Relaxed structures from a DFT study of Os on Ti's site in SrTiO3 (I4/mcm)

They can include metastable forms, forms that only their symmetry keeps from distorting, and reference structures, such as a clean host or a free molecule. Many lattices were held, and may come from another functional. Learned potentials proposed many of the starting structures, and made any amorphous part.

A supercell with the defect (78 O, 1 Os, 26 Sr and 25 Ti atoms, charge -1, net moment 1 μB), relaxed in HSE06:
130
Lattice="11.0356 -5.5178 0 8.2767 8.2767 3.913 -2.7588 2.759 11.7386" pbc="T T T"
Os 0 -0.001 0
O 11.041 -0.006 1.947
O 8.257 -2.743 1.953
Sr 11.039 -2.743 1.975
Sr 2.785 -0.001 1.961
O 5.509 0.001 1.956
Sr 8.28 -0.004 1.963
O 2.754 2.774 1.967
Sr 5.523 2.755 1.954
O 9.572 -4.211 3.919
Ti 8.274 -2.774 3.947
O 4.212 -1.46 3.913
O 9.736 -1.454 3.897
O 6.965 -1.292 3.92
O 12.489 -1.301 3.914
Ti 5.533 -0.003 3.929
Ti 11.029 -0.001 3.931
O 4.05 1.305 3.902
O 9.576 1.298 3.906
O 15.102 1.293 3.909
O 1.306 1.462 3.942
O 6.815 1.457 3.917
O 12.339 1.459 3.905
Ti 2.774 2.765 3.905
Ti 8.277 2.768 3.898
Ti 13.774 2.774 3.906
O 4.218 4.058 3.92
O 9.738 4.052 3.92
O 15.256 4.059 3.902
O 6.98 4.214 3.925
O 12.502 4.211 3.924
Ti 5.516 5.541 3.904
Ti 11.021 5.536 3.884
O 9.599 6.788 3.908
O 6.794 6.951 3.922
O 8.279 -2.751 5.85
Sr 11.036 -2.758 5.869
Sr 2.764 0.007 5.864
O 5.494 0.018 5.858
Sr 8.274 -0.003 5.876
O 11.036 0.01 5.852
Sr 13.791 0.001 5.865
O 2.766 2.769 5.881
Sr 5.525 2.758 5.865
O 8.282 2.761 5.875
Sr 11.032 2.757 5.867
O 13.816 2.753 5.864
Sr 16.528 2.768 5.881
O 5.503 5.505 5.892
Sr 8.277 5.502 5.87
O 11.037 5.504 5.892
Sr 13.797 5.518 5.871
O 8.29 8.269 5.937
O 6.807 -1.445 7.794
O 9.585 -1.29 7.804
Ti 5.524 -0.01 7.846
Ti 11.027 -0.017 7.842
O 1.451 1.299 7.833
O 6.974 1.302 7.818
O 12.501 1.303 7.8
O 4.205 1.465 7.827
O 9.733 1.458 7.827
O 15.26 1.454 7.836
Ti 2.784 2.766 7.815
Ti 8.278 2.76 7.823
Ti 13.77 2.753 7.831
O 1.292 4.061 7.818
O 6.819 4.057 7.827
O 12.347 4.05 7.826
O 9.577 4.213 7.836
O 15.101 4.216 7.82
Ti 5.527 5.536 7.805
Ti 11.033 5.53 7.802
O 6.967 6.806 7.848
Ti 8.288 8.287 7.782
Ti 8.266 -2.769 7.868
O 4.05 4.213 7.854
O 9.744 6.961 7.859
O 8.263 -2.753 9.714
Sr 2.759 0.001 9.778
O 5.514 0.011 9.761
Sr 8.277 0.015 9.78
O 11.049 0.012 9.762
O 13.786 2.747 9.773
Sr 0.025 2.75 9.769
O 2.736 2.762 9.791
Sr 5.523 2.76 9.782
O 8.269 2.755 9.781
Sr 11.029 2.759 9.784
Sr 2.761 5.517 9.783
O 5.517 5.506 9.802
Sr 8.28 5.52 9.774
O 11.057 5.497 9.796
Sr 13.791 5.511 9.786
Sr 5.517 8.278 9.781
O 8.273 8.267 9.802
O 9.759 -1.435 11.73
O 6.953 -1.272 11.743
Ti 11.037 -0.024 11.743
O 4.05 1.305 11.729
O 9.572 1.302 11.729
O 6.813 1.463 11.734
O 12.334 1.458 11.733
Ti 2.781 2.746 11.74
Ti 8.279 2.752 11.747
Ti 13.779 2.753 11.742
O 4.213 4.056 11.749
O 9.736 4.058 11.737
O 15.246 4.054 11.71
O 1.45 4.223 11.745
O 6.975 4.218 11.748
Ti 5.526 5.521 11.715
Ti 11.023 5.523 11.718
O 4.063 6.817 11.739
O 9.587 6.807 11.733
O 12.338 6.974 11.74
Ti 8.281 8.293 11.702
O 6.98 9.726 11.732
Ti 5.534 -0.016 11.765
O 1.295 1.456 11.752
O 12.501 4.211 11.752
O 6.816 6.969 11.756
O 13.798 2.742 13.687
Sr 11.03 2.763 13.695
O 5.51 5.522 13.708
Sr 8.275 5.522 13.685
O 11.042 5.515 13.699
Sr 13.769 5.52 13.688
Sr 5.513 8.261 13.674
O 8.294 8.259 13.699
